Simulation summary

Q: What does dielectric-dependent r2SCAN hybrid on r2SCAN geometries give for S_As at the Ga core of the vacancy-type Frank partial in cubic gallium arsenide (No. 216) (Burgers vector b = 1/3⟨111⟩, dislocation line ∥ ⟨110⟩, stacking fault plane (111), most stable core found, defect spacing along the line 16.0 Å) (remark: the same calculation in r2SCAN missed its lab check in Si; includes the potential of a charged line, which depends on the cell)?
A: The binding energy to the dislocation (positive if they attract, charge +1) is 0.46 eV.

Task: estimate the TASK result for the V_Ga(H)_2 defect near the interface of an Al₂O₃ overlayer on GaN(0001) (3.4 Å from the Al₂O₃/Ga-face GaN(0001) interface (interface 1), on the GaN side) (remark: one site in one model; one charge is only metastable; includes a wider rearrangement of the stack; the same calculation in HSE06 missed its lab check).
Answer: transition level above valence band of GaN (+4/+3) -0.18 eV and transition level above valence band of GaN (+1/0) -0.33 eV

Q: What does r2SCAN+rVV10 give for the reaction NH3(g) + C2H5* → NH2* + C2H6(g) (exchange with a surface group; the molecule's H atom bonds to the surface group's C atom, and the rest of the molecule stays on the surface) at a surface Al atom on otherwise pristine AlN(11-20) surface (with H bonded to a neighboring N, cell area 1.07 nm²) (remark: its k-points omit Γ, so the gap may be too wide)?
A: The highest occupied level of the slab (before the step, relative to vacuum) is -5.60 eV, the lowest unoccupied level of the slab (before the step, relative to vacuum) is -2.32 eV and the highest occupied level of the slab (after the step, with any gaseous product gone, relative to vacuum) is -5.50 eV.

Task: estimate the RPBE//r2SCAN+rVV10 result for the reaction HCl(g) → Cl(surface) + 1/2 H2(g) on clean GaN(10-10) surface after uptake of 6.1 Cl atoms/nm² (surface area of 0.99 nm² per cell) (remark: not checked against measurements; a rebuilt layer, which a real surface needn't reach).
Answer: mean reaction energy (from zero up to this coverage) -0.28 eV

Task: estimate the PBE0-D3(BJ) on a saddle from the learned potential OrbMol-v2 result for the bimolecular gas-phase abstraction step F + Si(OCH₃)₄ → Si(OCH₂)(OCH₃)₃ + HF (remark: not checked against measurements; DFT didn't confirm this saddle).
Answer: transition-state electronic energy relative to the separated reactants (doublet path) -7.9 kJ/mol

Task: estimate the PBEsol on rescaled r2SCAN geometries result for I trapped at a vacancy in W (Pm-3n) (the lowest of the inequivalent W sites, I next to 14 W) (remark: not checked against measurements; the small cell strains the interstitial, raising its energy).
Answer: binding energy of interstitial I to the vacancy (positive if they attract, without zero-point energy) 10.69 eV and binding energy of interstitial I to the vacancy (positive if they attract, with zero-point energy from r2SCAN) 10.70 eV

Task: estimate the DFT-r2SCAN result for W on the Al site at the Σ11 (113)[1-10] symmetric tilt grain boundary in L1_2 Al₃Sc (solute on the Al site 2.6 Å away from the interface plane, boundary area of 1.11 nm² per solute atom) (remark: not checked against measurements).
Answer: segregation energy from a substitutional site in bulk Al3Sc (negative if bound) 0.12 eV

Q: What does r2SCAN+rVV10 give for the reaction Si-O + H2 → Si-H + H-O of one molecule with one Si-O bond in amorphous phase of ZrSiO₄ (single bond site chosen for a low-lying transition state (Si–O, 1.61 Å), Si attacked with 4 O bonded, O leaving with 1 Si and 1 Zr bonded at 126° to the bond, at the transition state) (remark: a learned potential made the glass; other bonds change too; the attacked bond doesn't fully break)?
A: The distance from the attacked Si to the leaving O is 1.72 Å, the distance from the attacked Si to the molecule's attacking H is 2.16 Å, the distance from the molecule's attacking H to the transferred H is 1.77 Å and the distance from the leaving O to the transferred H is 0.98 Å.

Task: estimate the RPBE//rev-vdW-DF2 result for the reaction MoH2Cp2* → MoHCp2* + H* on Si-terminated tetragonal MoSi2(112) precovered with 4.8 CH3 per nm² (in-plane cell area 1.65 nm²) (remark: the surface itself rearranges; the layer rearranges into a higher form than its reference, and a lower one may exist; the clean surface was searched harder than the layer; it binds differently on the clean surface).
Answer: energy of the transition state less that on the clean surface, both relative to the gas 2.44 eV

Q: What does ωB97M-V/C-PCM//B3LYP-D4 give for Si–O bond cleavage in Si(OH)F₂-OSiH₃ (a cluster model of SiO₂) by HF in aqueous solution (4 extra explicit H2O, [etchant] = 1 M, associative pathway) (remark: this method missed its lab check)?
A: The Gibbs energy barrier at 25 °C (largest rise from the reactants or any minimum reached first) is 48.7 kJ/mol and the log10 of the Eyring rate per bond in s⁻¹ (25 °C, 1 mol/L of etchant) is 4.3.

Task: estimate the r2SCAN+rVV10 result for a (-201)-cut slab of θ-Al₂O₃ (C2/m) with 6 cationic layers and vacuum on both sides (orientation referred to a 11.8 Å × 2.9 Å × 5.6 Å cell, 2×1 periodic cell, after adsorption of 2 H₂O per 41 Å² on each face) (remark: not checked against measurements).
Answer: surface stress along the cell's 5.81 Å edge (positive if tensile) 0.10 N/m, surface stress perpendicular to the cell's 5.81 Å edge (positive if tensile) 0.77 N/m and magnitude of the shear surface stress along the cell's 5.81 Å edge 0.02 N/m

Task: estimate the DFT-HSE06 result for N replacing O adjacent to La replacing Hf (N_O–La_Hf) in monoclinic hafnium oxide (charge -1, spin 1/2, on the O site with 4 Hf at a mean 2.20 Å, about C1 symmetry, nucleus: N with 3 Hf at 2.17 to 2.24 Å and 1 La at 2.42 Å, part of the defect and with the most spin) (remark: this charge is never the stable one).
Answer: principal ¹⁴N hyperfine value (smallest in size) -16.8 MHz, principal ¹⁴N hyperfine value (middle in size) -17.4 MHz, principal ¹⁴N hyperfine value (largest in size) 93.2 MHz and core-polarization part of the isotropic ¹⁴N hyperfine coupling -37.4 MHz

Q: What does DFT-HSE06 give for interstitial Cr adjacent to Ga on a lattice site (Crᵢ–Ga_Si) in diamond cubic silicon (No. 227) (charge +1, spin 2, about Cs symmetry, nucleus: Si with 4 Si at 2.33 to 2.41 Å and 1 Cr at 2.54 Å, 2.54 Å from the atom with the most spin)?
A: The net spin on the atom (in its Voronoi cell) is 0.051 electrons, the net s spin on the atom (in its PAW sphere) is -0.004 electrons, the net p spin on the atom (in its PAW sphere) is 0.004 electrons and the net d spin on the atom (in its PAW sphere) is 0.008 electrons.

Task: estimate the DFT-r2SCAN result for interstitial H adjacent to As replacing Si (Hᵢ–As_Si) in 4H-silicon carbide (quasi-cubic (k) Si site, total magnetic moment 1 μB for q = +1 and 0 μB for q = 0, metastable configuration for q = +1) (remark: one charge is never the lowest (negative U); such values missed their lab check).
Answer: emission width at 0 K (electron capture at charge +1) 0.50 eV

Q: What does PBEsol on rescaled r2SCAN geometries give for a free-standing [111] nanowire (d = 0.44 nm) of cubic ruthenium aluminide (No. 221) (6-atom Al₃Ru₃ repeat unit, axial transport at 300 K) (remark: not checked against measurements)?
A: The ballistic conductance (Fermi level shifted by +0.1 eV) is 2.17 G₀.

Task: estimate the LAK on r2SCAN geometries result for a Ga atom (bonded to 4 O; 3.32 Å from the defect) at interstitial H (charge +1; as a hydroxyl; nearest metals Ga at 2.4 Å, Zn at 2.6 Å, Ga at 2.7 Å, Ga at 3.3 Å and In at 3.4 Å) in amorphous In-Ga-Zn oxide (In:Ga:Zn = 1:2:1) (remark: such values missed their lab check; a learned potential made the glass; the sign means little, as η is near 1).
Answer: quadrupole coupling C_Q of ⁷¹Ga -11.5 MHz